a Rb2S5(001)/SnO2(110) heterostructure was studied in r²SCAN+rVV10 with HSE06 band edges, where its valence band lineup (Rb2S5 measured from SnO2) equals 1.19 eV and its conduction band lineup (Rb2S5 measured from SnO2) equals 1.10 eV.
Within a dielectric-dependent hybrid + spin-orbit coupling, the BaTiO3/PbTiO3 heterojunction (substrate: BaTiO3(001)) is found to have a valence band lineup (BaTiO3 measured from PbTiO3) of -0.905 eV, a calculated band gap of BaTiO3 of 3.187 eV and a calculated band gap of PbTiO3 of 2.360 eV.